a free-standing (111) film of 8 cation layers cut from polar orthorhombic (Pca21) HfO2, polar axis c, in-plane lattice relaxed, with areas as cut, bare | r2SCAN+rVV10 (remark: not checked against measurements) | polar displacement at the film center normalized to the bulk value (along the bulk polar direction) 76 % | absolute in-plane polar displacement of the cations with respect to the anions at mid-film 0.221 Å | cation off-centering with respect to the anion sublattice in the middle of the film, toward the positive face 0.064 Å